Computed values

rev-vdW-DF2 gives a cluster of 5 Al atoms on α-cristobalite SiO₂(101) with 4.9 surface F per nm² (unreacted with the surface) (remark: the same calculation in r2SCAN+rVV10 missed its lab check; rests on an intact structure that is metastable against reacting with the surface; the flat form isn't level) an energy of the heaped or upright form less the flat-lying form of 0.03 eV.
HSE06 on r2SCAN geometries gives an In atom (bonded to 6 O; 3.67 Å from the defect) at interstitial H (charge +1; as a hydroxyl; nearest metals Zn at 2.4 Å, Zn at 2.4 Å, Ga at 2.7 Å, In at 2.9 Å and Zn at 3.4 Å) in underdense amorphous InGaZnO₄ of density 4.75 g/cm³ (remark: such values missed their lab check, which had only other elements; a learned potential made the glass) a quadrupole coupling C_Q of ¹¹⁵In of -266 MHz.
HISS predicts that a Cd substitutional on Si in zinc-blende Si₀.₅Ge₀.₅ (an ordered alloy, net spin 2 μB at charge 0 and 1 μB at charge -1) (remark: the spin is unsure; such values missed their lab check) has a relaxation energy (charge 0, from the geometry of charge -1) of 0.12 eV, a Huang Rhys factor (charge 0, from the geometry of charge -1) of 7.6, an effective phonon energy (charge 0, along the 0/-1 configuration coordinate) of 16 meV, a relaxation energy (charge -1, from the geometry of charge 0) of 0.17 eV, a Huang Rhys factor (charge -1, from the geometry of charge 0) of 8.3 and an effective phonon energy (charge -1, along the 0/-1 configuration coordinate) of 20 meV.
ωB97M-V/C-PCM//B3LYP-D4 predicts that the aqueous reaction CH3C(O)OOH + H16OSi10 (SMILES O[SiH]1[SiH]2[SiH2][SiH]3[SiH2][SiH]([SiH2]2)[SiH2][SiH]1[SiH2]3) → CH3COOH + H16O2Si10 (SMILES O[SiH]1O[SiH]2[SiH2][SiH]3[SiH2][SiH]([SiH2]2)[SiH2][SiH]1[SiH2]3) (undissociated molecules at 1 mol/L in pure water, no explicit solvent) (remark: checked against only a few measurements) has a Gibbs energy of reaction at 25 °C of -502.8 kJ/mol.
B2GP-PLYP-D3(BJ)//ωB97X-D3(BJ) predicts that the gas-phase dissociative ionization e⁻ + SiI(NMe2)3 → SiI(NMe2)2 + NMe2⁺ + 2 e⁻ (remark: not checked against measurements; a ground state's spin is unsure; the ion is taken intact, though it has a lower isomer) has a thermochemical threshold energy at 0 K of 12.89 eV.
rev-vdW-DF2 gives the band of the O-H stretch of hydrogen-bonded OH bonded to two Hf (the higher in wavenumber of 2 such; one mode per cell) on amorphous HfO₂ surface model (OH coverage = 6.7 nm⁻²) (1.2 nm² cell) (remark: such values missed their lab check in r2SCAN+rVV10; one small patch, and a learned potential made the glass) a harmonic wavenumber of 3332 cm-1.
r2SCAN-D4//ωB97X-D3(BJ) gives gaseous MoO2H⁻ (triplet, anion of: hydridodioxomolybdenum) (remark: the singlet is spin-contaminated, so the true gap is probably about twice this) an electronic energy of the singlet relative to the triplet of 0.15 eV.
r2SCAN + T-matrix and Boltzmann transport gives an As substitutional on Ga in alpha-Ga₂O₃ in R-3c, rhombohedral (charge +2, no free-carrier scattering, 1e20 defects/cm³, averaged over directions) (remark: this method missed its lab check on dopants that give free carriers; the defect's scattering is probably a little low) a reduction of the lattice thermal conductivity at 300 K of 5.9 % and an added thermal resistivity at 300 K of 3.8 m K/kW.
r2SCAN gives a regular Al-O bond near the interface of amorphous HfO2 on amorphous Al2O3 (1.3 Å into the amorphous Al2O3 from interface 1, total charge 0, reaction: Al-O + H2 → Al-H + H-O) (remark: one path at one site in one model; the bonds that change differ from those named; not checked against measurements) a forward barrier of 1.33 eV, a reverse barrier of 0.35 eV and a reaction energy (final less initial state) of 0.99 eV.
r2SCAN+rVV10 gives a polar o-phase (Pca21) HfO₂ (001) film with 6 layers of metal ions and vacuum on both sides (polar axis c, 1×2 cell, with 2 × (OH⁻ added on the positive face and H⁺ added on the negative face), doped with 1 Ta for Hf and 1 N for O per 52 Å² cell, dopants in the middle layers) (remark: not checked against measurements) a mean effective coordination number of Ta of 6.8, a mean bond length of Ta of 2.060 Å, a mean Bader charge of Ta of 2.94 e, a mean number of cations bound to N of 4, a mean bond length of N of 2.130 Å and a mean Bader charge of N of -1.65 e.
PBEsol predicts that Ru substituting for Al at the Σ3 (112)[1-10] symmetric tilt grain boundary in CsCl-type RuAl (one antisite atom per 0.87 nm²) (remark: not checked against measurements) has a Rice-Wang change in the work of separation per antisite atom (negative if embrittling) (antisite atom left where the cleavage finds it) of 0.96 eV.
r2SCAN+rVV10 predicts that a surface Rh atom (bonded to 9 Rh, and to C of the adsorbate; 0.1 Å above the adsorbate-free surface's top heavy atom; one of 2 alike) beside intact adsorbed benzotriazole on adsorbate-free Rh (111) facet (coverage 1.01 per nm²) has a shortest bond length Rh-Rh of 2.66 Å, a longest bond length Rh-Rh of 2.75 Å and a bond length Rh-C (to the adsorbate) of 2.15 Å.